Formula	Space group	Method	Vibrational contribution to the free energy at 50 K [meV atom⁻¹]	Vibrational contribution to the free energy at 100 K [meV atom⁻¹]	Vibrational contribution to the free energy at 200 K [meV atom⁻¹]	Vibrational contribution to the free energy at 298 K [meV atom⁻¹]	Vibrational contribution to the free energy at 600 K [meV atom⁻¹]	Vibrational contribution to the free energy at 1000 K [meV atom⁻¹]
InLa₂O₂	I4/mmm	r²SCAN	37	32	12	-19	-153	-390
AlTa₃P₆O₂₄	R3	r²SCAN	96	94	87	73	2	-144
RbVO3	Pbcm	r²SCAN	63	59	43	19	-92	-293
ZnCa₂SbAs	P2₁/m	r2SCAN+rVV10	25	20	-3	-38	-187	-444